DFT results

Calculations on CsTiF4 [P4/nmm] with r2SCAN+U yield a theoretical density of 4.12 g/cc and an energy above the convex hull of competing phases of -45 meV/atom.